Task: estimate the r2SCAN result for Br6MnRbV in No. 149.
Answer: lattice constant a 6.762 Å and lattice constant c 7.744 Å

Q: What does PBEsol give for the (110) facet of CuFe2Hf3 in No. 123 (10.9 Å thick film)?
A: The work function is 4.22 eV.

Q: What does LDA give for a sheet of Li2HfCl6 in R-3 (2 layers)?
A: The ionization energy is 8.55 eV.

Task: estimate the PBEsol result for the point defect V_F^{×} (site 1 of 2) in lithium hexafluoroplumbate in No. 146 (36 atoms/cell).
Answer: net spin moment of the cell 1 μB and largest spin moment on one atom 0.164 μB

Task: estimate the PBEsol result for Mn2Pd3 in I4/mmm (remark: not the ground state; without LO-TO splitting).
Answer: top optical phonon 230 cm-1

Task: estimate the r2SCAN result for Zn substituting for Mn in Mn2IrN in P-6m2 (1 in 18) (remark: doubtful: the cells may be in different spin or electronic states, so their differences needn't come from the stated change).
Answer: density of states within about 0.4 eV of the Fermi level 0.534 states/eV per atom and net spin moment of the cell 30.25 μB

Q: What does PBEsol give for a (001) film of AlNi2Pt6 (about 8 Å thick, orientation given in the ordered crystal's axes, with rhodium in place of the outermost platinum)?
A: The mean distance to the nearest neighbour is 2.527 Å, the height between the outermost atoms is 6.305 Å and the distance from a replaced site to the nearest atom of the rest of the film is 2.483 Å.

Q: What does r2SCAN give for K2NaNbSe4 in No. 121?
A: The energy of formation is -1.26 eV/atom.

Q: What does HISS give for the point defect Bi_Rh^{×} in Au2Bi4Rh in No. 12 (28 atoms/cell)?
A: The density of states within about 0.4 eV of the Fermi level is 0.388 states/eV per atom.

Q: What does PBEsol give for the point defect V_Ti^{×} (site 1 of 3) in HfN5Ti3Zr in No. 107 (50-atom cell, chemical potentials of the pure elements)?
A: The defect formation energy is 2.69 eV.

Q: What does r2SCAN give for AgAuSeSiSrTe3 in No. 1?
A: The mean distance from Au to its 5 nearest neighbours is 2.940 Å.

Task: estimate the r2SCAN result for the point defect Ca_Ti in β-AuTi3 in No. 223 (substitution level 1/24).
Answer: lattice constant a 5.123 Å, mean distance from the doped site to its 14 nearest neighbours 3.046 Å and change in volume per atom 2.155 %

Task: estimate the SevenNet-0 (machine-learned potential) result for Al5CuRu4 in No. 83 (remark: without LO-TO splitting).
Answer: top optical phonon 352 cm-1

Q: What does PBEsol give for the (11-20) facet of AlGeO3 in No. 162 (9.7 Å thick film)?
A: The ionization energy is 7.52 eV.

Q: What does PET-MAD-S 1.6 (machine-learned potential) give for BaTa2Se6 in C2/m?
A: The shear modulus (Hill average) is 13.48 GPa, the Young's modulus (Hill average) is 35.63 GPa, the highest zone-centre vibration of the computed cell is 280.9 cm⁻¹, the Poisson's ratio (Hill average) is 0.321, the longitudinal speed of sound in a polycrystal is 2.956 km/s and the transverse speed of sound in a polycrystal is 1.517 km/s.

Task: estimate the r²SCAN+SOC result for the (110) facet of AlLa5Mg4 in No. 123 (5.5 Å thick film).
Answer: density of states within about 0.2 eV of the Fermi level 1.373 states/eV per atom